Relaxed structures from a DFT study of B on Si's site at the Si core of the Lomer edge dislocation in SiC (F-43m)

They can include metastable forms and reference structures, such as a clean host or a free molecule. Learned potentials proposed many of the starting structures, and made any amorphous part.

The defect in the dipole's cell (BC280Si279, charge +1), relaxed in r2SCAN:
560
Lattice="15.3561 -15.482 -1.5404 15.3562 15.482 1.5401 0 0 12.3218" pbc="T T T"
C 8.188 -4.096 -0.106
Si 15.317 -13.821 0.001
C 13.917 -12.652 0.001
C 16.972 -12.729 0
Si 15.751 -9.399 0
Si 18.831 -9.446 0
Si 12.739 -9.316 0
Si 9.729 -9.202 -0.001
C 20.433 -8.355 0
C 14.279 -8.265 -0.001
C 17.316 -8.307 0
C 8.188 -8.19 -0.001
C 11.27 -8.202 -0.002
Si 6.675 -5.118 -0.023
Si 9.698 -5.12 -0.025
Si 12.733 -5.072 -0.003
Si 15.731 -4.989 -0.002
Si 18.821 -4.949 -0.001
Si 21.966 -4.881 0
Si 25.122 -4.88 0
C 5.171 -4.06 0
C 11.203 -4.06 -0.003
C 14.163 -3.903 -0.002
C 17.213 -3.858 -0.001
C 20.338 -3.79 -0.001
C 26.749 -3.79 0.001
C 23.544 -3.693 0
Si 7.042 -1.084 -0.027
Si 9.328 -1.083 -0.028
Si 4.194 -0.68 -0.001
Si 12.177 -0.679 -0.003
Si 1.134 -0.582 0.001
Si 15.239 -0.582 -0.002
Si 18.351 -0.515 -0.001
Si 28.736 -0.515 0.001
Si 21.55 -0.365 -0.001
Si 25.539 -0.364 0.001
C 15.068 -14.905 1.542
Si 14.075 -11.563 1.541
Si 17.127 -11.635 1.541
C 18.764 -10.567 1.54
C 15.667 -10.492 1.54
C 12.677 -10.371 1.54
Si 8.188 -7.168 1.533
Si 11.268 -7.172 1.532
Si 14.29 -7.196 1.539
Si 17.327 -7.194 1.54
Si 20.436 -7.206 1.54
Si 23.544 -7.21 1.54
C 6.649 -6.154 1.526
C 9.727 -6.154 1.525
C 12.781 -6.117 1.538
C 15.789 -6.082 1.539
C 18.868 -6.075 1.539
C 21.989 -6.037 1.54
Si 8.186 -3.18 1.498
Si 5.249 -3.022 1.538
Si 11.123 -3.023 1.535
Si 14.037 -2.822 1.538
Si 17.095 -2.758 1.539
Si 20.256 -2.667 1.539
Si 26.832 -2.667 1.541
Si 23.545 -2.538 1.54
C 6.765 -2.055 1.539
C 9.608 -2.054 1.537
C 3.93 -1.758 1.541
C 12.443 -1.756 1.539
C 15.462 -1.667 1.539
C 18.557 -1.61 1.539
C 28.529 -1.61 1.542
C 21.771 -1.479 1.54
C 25.317 -1.479 1.541
Si 6.247 1.422 1.534
Si 10.125 1.423 1.533
Si 3.056 1.594 1.54
Si 13.317 1.595 1.538
Si 16.413 1.662 1.539
Si 19.438 1.758 1.539
Si 27.65 1.759 1.542
Si 22.256 2.085 1.539
Si 24.833 2.086 1.541
C 8.188 2.401 1.539
C 4.787 2.644 1.538
C 11.588 2.644 1.537
C 14.76 2.752 1.539
C 17.815 2.83 1.54
C 20.702 3.049 1.54
C 26.386 3.049 1.541
C 23.544 3.324 1.54
Si 6.623 5.942 1.54
Si 9.752 5.943 1.54
Si 12.9 6.036 1.54
Si 15.981 6.084 1.54
Si 18.993 6.167 1.539
Si 22.003 6.28 1.539
C 8.188 7.108 1.54
C 11.298 7.126 1.54
C 14.415 7.174 1.541
C 17.453 7.216 1.541
C 20.463 7.281 1.539
Si 18.997 10.411 1.539
Si 12.911 10.533 1.541
Si 16 10.494 1.54
C 14.517 11.623 1.541
C 17.567 11.577 1.541
Si 15.316 -13.82 3.082
C 13.915 -12.651 3.082
C 16.97 -12.728 3.081
Si 15.75 -9.399 3.081
Si 18.831 -9.447 3.08
Si 12.737 -9.313 3.079
Si 9.729 -9.2 3.079
C 20.433 -8.356 3.08
C 14.279 -8.265 3.079
C 17.316 -8.307 3.08
C 8.188 -8.184 3.077
C 11.267 -8.196 3.076
Si 6.649 -5.154 3.075
Si 9.724 -5.155 3.074
Si 12.738 -5.074 3.079
Si 15.733 -4.99 3.079
Si 18.822 -4.949 3.08
Si 21.967 -4.881 3.08
Si 25.121 -4.881 3.081
C 8.188 -4.169 3.067
C 5.172 -4.06 3.082
C 11.203 -4.059 3.079
C 14.166 -3.904 3.079
C 17.215 -3.859 3.079
C 20.339 -3.79 3.08
C 26.748 -3.791 3.081
C 23.544 -3.693 3.08
Si 7.036 -1.052 3.075
Si 9.336 -1.052 3.074
Si 4.182 -0.68 3.081
Si 12.189 -0.679 3.079
Si 1.128 -0.583 3.082
Si 15.245 -0.582 3.079
Si 18.354 -0.515 3.079
Si 28.734 -0.515 3.082
Si 21.551 -0.365 3.08
Si 25.538 -0.364 3.082
C 5.904 0.373 3.08
C 10.47 0.373 3.079
C 2.802 0.514 3.082
C 13.572 0.515 3.079
C 16.663 0.578 3.08
C 19.76 0.675 3.08
C 27.327 0.675 3.082
C 22.726 1.07 3.08
C 24.362 1.07 3.081
Si 8.187 3.573 3.079
Si 4.912 3.754 3.079
Si 11.462 3.755 3.078
Si 14.603 3.847 3.079
Si 17.656 3.919 3.079
Si 20.61 4.101 3.08
Si 26.479 4.102 3.081
Si 23.544 4.29 3.08
C 6.598 4.778 3.08
C 9.777 4.778 3.08
C 12.968 4.915 3.079
C 16.065 4.989 3.08
C 19.056 5.111 3.08
C 22.014 5.274 3.08
C 25.074 5.273 3.08
Si 11.295 8.277 3.081
Si 14.404 8.288 3.081
Si 17.442 8.286 3.08
Si 20.463 8.311 3.072
C 9.743 9.445 3.081
C 12.863 9.406 3.081
C 15.942 9.399 3.081
C 18.95 9.365 3.08
Si 14.636 12.724 3.082
Si 17.692 12.66 3.081
C 16.268 13.814 3.082
C 15.068 -14.905 4.622
Si 14.074 -11.562 4.622
Si 17.127 -11.635 4.622
C 18.763 -10.567 4.622
C 15.666 -10.491 4.621
C 12.675 -10.368 4.621
Si 8.187 -7.174 4.621
Si 11.273 -7.18 4.621
Si 14.291 -7.197 4.62
Si 17.328 -7.195 4.62
Si 20.436 -7.206 4.62
Si 23.544 -7.21 4.621
C 6.642 -6.167 4.621
C 9.734 -6.167 4.62
C 12.783 -6.118 4.62
C 15.79 -6.083 4.62
C 18.868 -6.076 4.62
C 21.989 -6.037 4.621
Si 8.187 -3.176 4.621
Si 5.248 -3.021 4.622
Si 11.125 -3.021 4.62
Si 14.039 -2.822 4.619
Si 17.096 -2.759 4.619
Si 20.257 -2.667 4.62
Si 26.832 -2.667 4.622
Si 23.545 -2.538 4.621
C 6.768 -2.053 4.621
C 9.607 -2.052 4.62
C 3.929 -1.758 4.622
C 12.444 -1.756 4.62
C 15.463 -1.667 4.619
C 18.558 -1.61 4.62
C 28.528 -1.61 4.622
C 21.771 -1.479 4.62
C 25.317 -1.479 4.622
Si 6.242 1.43 4.622
Si 10.129 1.431 4.62
Si 3.053 1.596 4.622
Si 13.32 1.596 4.62
Si 16.415 1.663 4.62
Si 19.439 1.759 4.62
Si 27.649 1.759 4.622
Si 22.256 2.086 4.62
Si 24.833 2.086 4.622
C 8.188 2.404 4.621
C 4.783 2.648 4.621
C 11.591 2.648 4.62
C 14.761 2.753 4.62
C 17.817 2.831 4.621
C 20.703 3.05 4.621
C 26.386 3.051 4.622
C 23.544 3.325 4.621
Si 6.623 5.942 4.621
Si 9.752 5.942 4.621
Si 12.9 6.036 4.621
Si 15.981 6.084 4.62
Si 18.995 6.169 4.618
Si 22.003 6.282 4.618
C 8.188 7.108 4.621
C 11.298 7.126 4.621
C 14.415 7.174 4.621
C 17.453 7.217 4.621
C 20.465 7.286 4.617
Si 18.992 10.409 4.621
Si 12.91 10.533 4.622
Si 15.997 10.492 4.622
C 14.515 11.622 4.622
C 17.564 11.576 4.622
Si 15.317 -13.82 6.163
C 13.916 -12.651 6.162
C 16.972 -12.729 6.162
Si 15.75 -9.399 6.162
Si 18.831 -9.446 6.162
Si 12.737 -9.314 6.164
Si 9.729 -9.2 6.163
C 20.433 -8.356 6.161
C 14.279 -8.265 6.161
C 17.316 -8.307 6.161
C 8.188 -8.184 6.165
C 11.267 -8.197 6.165
Si 6.649 -5.154 6.167
Si 9.725 -5.155 6.167
Si 12.738 -5.074 6.161
Si 15.733 -4.99 6.16
Si 18.822 -4.95 6.16
Si 21.967 -4.881 6.161
Si 25.121 -4.881 6.161
C 8.188 -4.17 6.174
C 5.172 -4.06 6.162
C 11.203 -4.059 6.16
C 14.166 -3.904 6.16
C 17.215 -3.859 6.16
C 20.339 -3.79 6.16
C 26.748 -3.791 6.162
C 23.544 -3.693 6.161
Si 7.036 -1.052 6.167
Si 9.336 -1.051 6.165
Si 4.182 -0.68 6.163
Si 12.189 -0.679 6.161
Si 1.128 -0.583 6.163
Si 15.245 -0.582 6.16
Si 18.354 -0.515 6.16
Si 28.734 -0.515 6.162
Si 21.551 -0.365 6.16
Si 25.538 -0.364 6.162
C 5.903 0.372 6.163
C 10.471 0.373 6.161
C 2.802 0.514 6.162
C 13.572 0.515 6.16
C 16.663 0.578 6.16
C 19.761 0.675 6.16
C 27.327 0.674 6.162
C 22.726 1.07 6.16
C 24.362 1.07 6.162
Si 8.187 3.573 6.162
Si 4.912 3.754 6.163
Si 11.462 3.754 6.162
Si 14.604 3.847 6.161
Si 17.657 3.92 6.16
Si 20.611 4.103 6.16
Si 26.478 4.103 6.162
Si 23.544 4.291 6.161
C 6.598 4.778 6.162
C 9.777 4.778 6.162
C 12.968 4.915 6.162
C 16.066 4.99 6.161
C 19.057 5.114 6.161
C 22.015 5.277 6.161
C 25.074 5.277 6.161
Si 11.295 8.276 6.161
Si 14.403 8.287 6.162
Si 17.44 8.285 6.161
Si 20.458 8.303 6.161
C 9.743 9.445 6.161
C 12.863 9.406 6.162
C 15.941 9.398 6.162
C 18.949 9.364 6.162
Si 14.635 12.723 6.162
Si 17.69 12.66 6.162
C 16.267 13.813 6.163
C 15.071 -14.906 7.703
Si 14.076 -11.563 7.702
Si 17.127 -11.635 7.702
C 18.763 -10.566 7.702
C 15.667 -10.492 7.701
C 12.677 -10.372 7.701
Si 8.188 -7.168 7.708
Si 11.268 -7.172 7.709
Si 14.29 -7.197 7.701
Si 17.327 -7.194 7.701
Si 20.436 -7.206 7.701
Si 23.544 -7.209 7.701
C 6.65 -6.154 7.717
C 9.727 -6.155 7.716
C 12.782 -6.117 7.701
C 15.789 -6.082 7.701
C 18.868 -6.075 7.701
C 21.989 -6.037 7.701
Si 8.187 -3.181 7.743
Si 5.25 -3.022 7.706
Si 11.123 -3.023 7.704
Si 14.037 -2.822 7.701
Si 17.095 -2.759 7.7
Si 20.256 -2.667 7.7
Si 26.832 -2.667 7.702
Si 23.545 -2.538 7.701
C 6.766 -2.055 7.703
C 9.609 -2.053 7.701
C 3.93 -1.758 7.703
C 12.443 -1.756 7.7
C 15.462 -1.667 7.7
C 18.558 -1.61 7.7
C 28.529 -1.61 7.702
C 21.771 -1.479 7.701
C 25.317 -1.479 7.702
Si 6.247 1.421 7.709
Si 10.125 1.423 7.707
Si 3.055 1.594 7.704
Si 13.317 1.595 7.701
Si 16.414 1.662 7.7
Si 19.439 1.759 7.7
Si 27.65 1.759 7.702
Si 22.256 2.086 7.7
Si 24.833 2.086 7.702
C 8.188 2.401 7.703
C 4.787 2.644 7.705
C 11.588 2.644 7.704
C 14.76 2.752 7.701
C 17.816 2.831 7.7
C 20.703 3.05 7.7
C 26.386 3.05 7.701
C 23.544 3.325 7.701
Si 6.623 5.942 7.702
Si 9.752 5.943 7.702
Si 12.9 6.036 7.702
Si 15.981 6.084 7.702
Si 18.995 6.169 7.703
Si 22.003 6.282 7.703
C 8.188 7.108 7.702
C 11.298 7.126 7.702
C 14.415 7.174 7.702
C 17.453 7.217 7.702
C 20.465 7.286 7.706
Si 18.993 10.409 7.703
Si 12.91 10.533 7.702
Si 15.997 10.492 7.702
C 14.515 11.622 7.703
C 17.564 11.576 7.703
Si 15.318 -13.821 9.243
C 13.917 -12.652 9.242
C 16.972 -12.729 9.242
Si 15.751 -9.399 9.242
Si 18.831 -9.446 9.241
Si 12.739 -9.316 9.242
Si 9.729 -9.203 9.242
C 20.433 -8.355 9.241
C 14.279 -8.265 9.241
C 17.316 -8.307 9.241
C 8.188 -8.19 9.243
C 11.27 -8.202 9.242
Si 12.733 -5.072 9.242
Si 15.731 -4.989 9.241
Si 18.821 -4.949 9.241
Si 21.966 -4.881 9.241
Si 25.122 -4.88 9.242
C 5.172 -4.06 9.244
C 11.204 -4.06 9.241
C 14.163 -3.904 9.241
C 17.213 -3.858 9.24
C 20.338 -3.79 9.241
C 26.749 -3.79 9.242
C 23.544 -3.693 9.241
Si 4.194 -0.681 9.245
Si 12.177 -0.679 9.242
Si 1.133 -0.583 9.243
Si 15.24 -0.582 9.24
Si 18.352 -0.515 9.24
Si 28.736 -0.515 9.243
Si 21.55 -0.365 9.24
Si 25.539 -0.364 9.242
C 5.913 0.357 9.249
C 10.461 0.358 9.248
C 2.807 0.511 9.243
C 13.567 0.512 9.241
C 16.66 0.577 9.24
C 19.759 0.674 9.24
C 27.329 0.674 9.242
C 22.726 1.069 9.24
C 24.362 1.069 9.242
Si 8.187 3.573 9.242
Si 4.912 3.755 9.243
Si 11.462 3.755 9.242
Si 14.603 3.847 9.241
Si 17.656 3.919 9.241
Si 20.61 4.101 9.241
Si 26.479 4.102 9.242
Si 23.544 4.29 9.241
C 6.598 4.779 9.242
C 9.778 4.779 9.242
C 12.968 4.916 9.242
C 16.065 4.989 9.242
C 19.056 5.11 9.242
C 22.014 5.273 9.241
C 25.074 5.273 9.242
Si 11.295 8.277 9.242
Si 14.404 8.288 9.242
Si 17.442 8.286 9.243
Si 20.463 8.311 9.25
C 9.743 9.445 9.242
C 12.864 9.406 9.242
C 15.942 9.399 9.243
C 18.95 9.365 9.244
Si 14.636 12.724 9.243
Si 17.692 12.66 9.244
C 16.268 13.813 9.243
Si 6.675 -5.118 9.266
Si 9.698 -5.12 9.265
C 8.189 -4.096 9.346
Si 7.043 -1.085 9.27
Si 9.329 -1.084 9.268
C 15.071 -14.906 10.783
Si 14.076 -11.564 10.783
Si 17.127 -11.635 10.782
C 18.763 -10.566 10.782
C 15.667 -10.492 10.782
C 12.677 -10.372 10.782
Si 8.188 -7.172 10.782
Si 11.272 -7.177 10.782
Si 14.29 -7.197 10.781
Si 17.327 -7.194 10.781
Si 20.436 -7.206 10.781
Si 23.544 -7.209 10.782
C 6.643 -6.169 10.782
C 9.735 -6.171 10.781
C 12.782 -6.119 10.78
C 15.789 -6.082 10.781
C 18.868 -6.075 10.781
C 21.988 -6.036 10.781
B 8.183 -3.153 10.781
Si 5.297 -3.02 10.783
Si 11.075 -3.021 10.78
Si 14.019 -2.821 10.78
Si 17.089 -2.758 10.78
Si 20.254 -2.667 10.781
Si 26.834 -2.667 10.782
Si 23.545 -2.538 10.782
C 6.868 -2.147 10.782
C 9.507 -2.144 10.78
C 3.961 -1.76 10.783
C 12.412 -1.758 10.78
C 15.45 -1.667 10.78
C 18.553 -1.609 10.78
C 28.534 -1.61 10.783
C 21.769 -1.479 10.781
C 25.318 -1.479 10.782
Si 6.244 1.423 10.782
Si 10.127 1.424 10.781
Si 3.057 1.594 10.783
Si 13.316 1.595 10.781
Si 16.413 1.662 10.78
Si 19.438 1.758 10.78
Si 27.651 1.759 10.783
Si 22.256 2.085 10.78
Si 24.833 2.085 10.782
C 8.188 2.403 10.782
C 4.786 2.646 10.782
C 11.589 2.646 10.781
C 14.759 2.752 10.781
C 17.815 2.829 10.781
C 20.702 3.049 10.781
C 26.386 3.049 10.782
C 23.544 3.324 10.781
Si 6.623 5.942 10.782
Si 9.752 5.943 10.782
Si 12.9 6.037 10.782
Si 15.981 6.084 10.782
Si 18.993 6.167 10.781
Si 22.003 6.28 10.782
C 8.188 7.109 10.782
C 11.298 7.126 10.782
C 14.415 7.174 10.782
C 17.453 7.216 10.782
C 20.463 7.281 10.783
Si 18.997 10.411 10.784
Si 12.911 10.533 10.783
Si 16 10.494 10.783
C 14.517 11.623 10.783
C 17.568 11.577 10.784
C 5.912 0.357 12.316
C 10.461 0.358 12.314
C 2.807 0.511 12.323
C 13.567 0.512 12.32
C 16.66 0.577 12.32
C 19.759 0.674 12.321
C 27.329 0.674 12.323
C 22.726 1.069 12.321
C 24.362 1.069 12.322
Si 8.187 3.573 12.321
Si 4.912 3.755 12.321
Si 11.462 3.755 12.321
Si 14.603 3.847 12.321
Si 17.656 3.918 12.321
Si 20.61 4.101 12.321
Si 26.479 4.101 12.322
Si 23.544 4.289 12.322
C 6.598 4.779 12.322
C 9.777 4.779 12.322
C 12.968 4.916 12.322
C 16.065 4.989 12.322
C 19.055 5.11 12.322
C 22.014 5.272 12.322
C 25.075 5.272 12.322
Si 11.295 8.277 12.322
Si 14.404 8.288 12.322
Si 17.441 8.286 12.322
Si 20.46 8.306 12.322
C 9.743 9.445 12.322
C 12.864 9.406 12.323
C 15.942 9.399 12.323
C 18.949 9.363 12.323
Si 14.642 12.724 12.323
Si 17.71 12.661 12.323
C 16.28 13.813 12.323
